r2SCAN+rVV10 predicts that ordered Sr₀.₅Ca₀.₅Te (P4/mmm) has a nearest neighbours (Ca–Te) of 3.26 Å and a nearest neighbours (Sr–Te) of 3.26 Å.